Calculations on a Fe$_{\mathrm{Ga}}$ center in hexagonal GaInO$_{3}$ (P6$_{3}$/mmc, hexagonal) (substituted fraction x = 1/6) with TASK yield a cell spin magnetic moment of 5 Bohr magnetons and a largest atomic spin magnetic moment of 4.206 Bohr magnetons.
Calculations on GaIn$_{2}$Mg$_{3}$Ba$_{3}$ (P$\bar{6}$2m, hexagonal) with DFT-PBEsol yield a volume of 31.1 Å^3/atom.
Calculations on a neutral V$_{\mathrm{Pb}}$ center (next to 1 S, 2 Se and 2 Te) in Pb$_{6}$S$_{4}$SeTe (Cm, monoclinic) (36-atom cell, chemical potentials of the pure elements) with PET-OMAD-S (machine-learned potential) (remark: doubtful: it includes the strain energy of another functional's geometry) yield a formation energy E$_{f}$ of 1.81 eV.
Calculations on a Bi$_{\mathrm{Ti}}$ center (site 2 of 2) in SnTi$_{2}$TaSe$_{8}$ (P3m1, trigonal) (Bi doping level: 16.7%) with rVV10 yield an electronic DOS in a window of about ±0.4 eV centered on the Fermi energy of 0.404 states/eV per atom.
With DFT-PBEsol, we obtain for NiRb$_{3}$O$_{2}$ (100) (P4$_{2}$/mnm, tetragonal) (6.2-Å-thick slab) an electronic DOS in a window of about ±0.2 eV centered on the Fermi energy of 1.085 states/eV per atom and a largest atomic spin magnetic moment of 0.823 Bohr magnetons.
With DFT-PBEsol, we obtain for the (11-20) surface of NaLuO2 (R-3m) (9.9 Å film) an electron affinity of 1.78 eV.
Calculations on NiPd$_{3}$PtFe$_{5}$ (110) (P4mm, tetragonal) (3.7-Å-thick slab) with DFT-HSE06 yield a work function of 4.55 eV.
With DFT-PBEsol, we obtain for Ga$_{2}$V$_{4}$BC (Pm, monoclinic) an electronic DOS in a window of about ±0.4 eV centered on the Fermi energy of 0.510 states/eV per atom and a mixing energy relative to V$_{2}$GaC and V$_{2}$GaB in the R3m structure of -9.143 meV per atom.
With PET-OMAD-S+D3(BJ) (machine-learned potential), we obtain for zirconium(IV) selenide (P6$_{3}$mc, hexagonal) a volume of 22.9 Å^3/atom.
Calculations on an O$_{\mathrm{Cl}}$ center in CuH$_{3}$NCl (I2$_{1}$3, cubic) (substituted fraction x = 1/8) with DFT (LDA) yield a calculated largest gap near E$_{F}$ of 2.220 eV and a calculated ε(lowest unoccupied) − ε(highest occupied) of 0.000 eV.
With r²SCAN+SOC, we obtain for the (100) surface of YZn2Ga2 (P4/nmm) (8.1 Å film) (remark: doubtful: it includes the strain energy of another functional's geometry) a surface energy γ of 1.25 J/m².
With OFR2, we obtain for a neutral V$_{\mathrm{Ca}}$ center (site 1 of 3) in AlMg$_{4}$Ca$_{5}$ (P4/mmm, tetragonal) (40-atom cell, chemical potentials of the pure elements) (remark: doubtful: it includes the strain energy of another functional's geometry) a formation energy E$_{f}$ of 1.40 eV.
Calculations on an Au$_{\mathrm{Pt}}$ center (site 1 of 3) in Cu$_{8}$Ni$_{3}$Pt$_{5}$ (C2/m, monoclinic) (substituted fraction x = 1/15) with DFT-PBEsol yield an electronic DOS in a window of about ±0.4 eV centered on the Fermi energy of 0.762 states/eV per atom.
With DFT-r2SCAN, we obtain for a Hf$_{\mathrm{Y}}$ center in PdYGe$_{2}$ (P2$_{1}$/m, monoclinic) (substituted fraction x = 1/8) an electronic DOS in a window of about ±0.4 eV centered on the Fermi energy of 0.314 states/eV per atom.
With DFT-r2SCAN, we obtain for a La$_{\mathrm{Ba}}$ center in antiperovskite SnBa$_{3}$O (Pm$\bar{3}$m, cubic) (La doping level: 16.7%) a lattice parameter a of 5.400 Å, a mean distance between the dopant and its 2 nearest neighbours of 2.410 Å and a volume change per atom of -3.695 %.
With WC, we obtain for the (101) surface of Zr4NiAg (P4/mcc) (6.2 Å film) a calculated electronic band gap of 0.00 eV.
With DFT-PBEsol, we obtain for a neutral V$_{\mathrm{Sb}}$ center in AuBaSb (P6$_{3}$/mmc, hexagonal) (24-atom cell, chemical potentials of the pure elements) a formation energy E$_{f}$ of 2.64 eV.
Calculations on a thin (11$\bar{2}$0)-oriented layer of ZnPd$_{2}$Ba$_{6}$ (≈8-Å-thick layer, indices in the ordered crystal's lattice basis) with DFT-HSE06 yield a calculated electronic band gap of 0.00 eV.
With DFT-r2SCAN, we obtain for La2WN4 (Fddd) a calculated electronic band gap of 1.85 eV.
With DFT-r2SCAN, we obtain for a thin (110)-oriented layer of InAgPtSc (~12 Å thick, outermost Ag replaced by Li) a calculated electronic band gap of 0.00 eV.
With mBEEF, we obtain for a neutral B$_{\mathrm{i}}$ center in SnAgMg (I4/mmm, tetragonal) (30-atom cell, chemical potentials of the pure elements) (remark: doubtful: it includes the strain energy of another functional's geometry) a formation energy E$_{f}$ of 2.55 eV.
Calculations on AlIn$_{2}$P$_{3}$ (010) (Cm, monoclinic) (6.1-Å-thick slab) with TASK yield a calculated direct gap E$_{g}$,dir of 1.388 eV.
Calculations on a neutral Cu-on-Fe antisite in FePtPdCu (I-4m2) (32-atom cell) with DFT-PBEsol yield an electronic DOS in a window of about ±0.4 eV centered on the Fermi energy of 0.579 states/eV per atom, a spin polarisation in the vicinity of the Fermi level of -38.57 %, a cell spin magnetic moment of 27.46 Bohr magnetons and a largest atomic spin magnetic moment of 3.210 Bohr magnetons.
With r²SCAN+rVV10, we obtain for ZnNiBe$_{6}$ (11$\bar{2}$0) (R$\bar{3}$m, rhombohedral) (3.7-Å-thick slab) a work function of 5.00 eV.